Simulation summary

With PBEsol, we obtain for a random distribution of interstitial carbon in cobalt aluminide [Pm-3m, No. 221] (6.1 defects per 100 lattice sites, initialized ferromagnetically) (remark: not fully relaxed) a typical C–C NN distance of 3.60 Å, a typical dNN(C→Al) of 2.08 Å, a typical dNN(C→Co) of 1.72 Å, a typical Al–Al NN distance of 2.77 Å, a typical dNN(Al→Co) of 2.41 Å and a typical Co–Co NN distance of 2.78 Å.